[PET-OMAD-S (machine-learned potential)] YRh₂Sn (space group No. 194), indium dopant on a tin site (In(Sn)), 1 out of 8: substitution energy E_sub = 0.6 eV
[DFT-r2SCAN] CuInTe2 (space group I-42d), Lu substituting for In, 1 in 8 (remark: doubtful): substitution energy E_sub = -1.6 eV
[SevenNet-0 (machine-learned potential)] Hf₅TiN₆ (space group No. 187), zirconium dopant on a hafnium site (Zr(Hf)) (site 3 of 3), 1 out of 20: substitution energy E_sub = 0.3 eV
[DFT (LDA)] InAlTe₃ (space group No. 160), gallium dopant on an aluminum site (Ga(Al)), 1 out of 7 (remark: doubtful: it includes the strain energy of another functional's geometry): substitution energy E_sub = 0.6 eV
[DFT-PBEsol] Bi₃GaO₆ (space group No. 14), sulfur dopant on an oxygen site (S(O)) (site 2 of 3), 1 out of 24: substitution energy E_sub = 1.8 eV
[DFT-HSE06] PdBiS (space group No. 198), chlorine dopant on a sulfur site (Cl(S)), 1 out of 8: substitution energy E_sub = -0.1 eV
[DFT-r2SCAN] 1T-ZrTe2 (space group P-3m1), Na substituting for Zr, 1 in 9 (remark: doubtful: it includes the strain energy of another functional's geometry): substitution energy E_sub = 3.0 eV
[DFT-HSE06] Pb₄SnSSe₄ (space group No. 160), arsenic dopant on a sulfur site (As(S)), 1 out of 4 (remark: doubtful): substitution energy E_sub = 1.4 eV
[DFT-PBEsol] NbCrPt₆ (space group No. 123), molybdenum dopant on a chromium site (Mo(Cr)), 1 out of 4: substitution energy E_sub = 0.5 eV
[DFT-HSE06] Sc₂PdCuAl₄ (space group No. 38), titanium dopant on a scandium site (Ti(Sc)) (next to 10 Al and 3 Cu), 1 out of 8: substitution energy E_sub = 1.0 eV
[DFT (LDA)] stannite-type Cu₂HgSiTe₄, lead dopant on a copper site (Pb(Cu)), 1 out of 10: substitution energy E_sub = 1.3 eV
[vdW-DF-cx] scandium orthoniobate (space group No. 30), antimony dopant on a niobium site (Sb(Nb)), 1 out of 8 (remark: doubtful: it includes the strain energy of another functional's geometry): substitution energy E_sub = 4.6 eV
[MACE-MPA-0 (machine-learned potential)] CrAl₃ (space group No. 139), antimony dopant on a chromium site (Sb(Cr)), 1 out of 8: substitution energy E_sub = 2.6 eV
[vdW-DF3-opt1] indium monoantimonide, sulfur dopant on an antimony site (S(Sb)), 1 out of 16: substitution energy E_sub = -0.6 eV
[DFT-r2SCAN] stibnite (diantimony trisulfide), tungsten dopant on an antimony site (W(Sb)) (5-fold site), 1 out of 16 (remark: doubtful: it includes the strain energy of another functional's geometry): substitution energy E_sub = 1.0 eV
[TM] Ti5Ge3 (space group P63/mcm), Pt substituting for Ti (8-fold site), 1 in 20 (remark: doubtful: it includes the strain energy of another functional's geometry): substitution energy E_sub = 1.0 eV